Simulation summary

compound; space group; method; result
rhombohedral BaTiO₃; -; r2SCAN; computed EP at the smallest direct gap 0.29 eV
RbHSeO₃; P1, No. 1; GW (G0W0@r²SCAN); computed band-gap energy 7.2 eV
TlMgCl₃; Pm3̄m, No. 221; r²SCAN, of the electrons alone, at long wavelengths; "double refraction 0.000; RI 1.883"
ScB₂C₂; Pbam, No. 55; PBEsol, quasi-harmonic to first order; "mean linear CTE (300–1000 K, PBEsol) 7.3 10⁻⁶/K; average linear thermal expansion coefficient at 300 K (PBEsol) 5.4 10⁻⁶/K; mode-averaged Grüneisen parameter at 300 K calculated with the PBEsol functional 1.11; (∂P/∂T)_V at 300 K from PBEsol 2.73 MPa/K"
ZrNI; Cc, No. 9; derived from perturbation theory for the dielectric response (r²SCAN); "greatest of the three principal refractive indices 2.56; largest principal value of Z*(Zr) 7.13 e"
Na₂CdSnO₄; P2/m, No. 10; r²SCAN, with polar phonons by Feynman's polaron; large-polaron mass m_pol (electrons) 0.434 m0
CsAu(OH)₂; P1, No. 1; G0W0@r²SCAN; computed difference between the direct and fundamental G0W0 band gaps without excitonic effects 0.27 eV
Bi₄GeTe₆S; P3̄m1, No. 164; HSE06 with spin-orbit coupling; "conduction-band-edge spin splitting calculated with HSE06 0.000 meV; energy gap Eg from the HSE06 hybrid functional with spin–orbit interaction 0.08 eV; HSE06 spin-splitting energy ΔE at the VBM 0.000 meV; HSE06 conduction-band-edge Rashba constant 0.00 eV Å; VBM Rashba splitting coefficient calculated with HSE06 0.00 eV Å; Eg^dir − Eg (HSE06+SOC) 0.02 eV"